According to HSE06, HfP4Sb4ScZr6 in Cm (remark: doubtful: it includes the strain energy of another functional's geometry) has a HfZr3Sb2P2–ScZr3Sb2P2 mixing energy (P3m1 endmembers as reference) of -3.049 meV per atom.